DFT results

hybrid DFT (HSE06) predicts that Sr15CaY8Ta8O48 in I-4 has a calculated band gap with spin-orbit coupling of 5.42 eV. hybrid DFT (HSE06) gives Cu4CdZnSn2S8 in No. 111 a calculated band gap with spin-orbit coupling of 1.16 eV. hybrid DFT (HSE06) gives Ba16Cu32O31S in No. 44 a calculated band gap with spin-orbit coupling of 2.56 eV, a density of 5.82 g/cm³ and an energy above competing phases of 28 meV/atom. HSEsol predicts that In31GaSe32S16 in No. 8 has a calculated band gap with spin-orbit coupling of 2.24 eV, a density of 4.23 g/cm³ and an energy above competing phases of 53 meV/atom.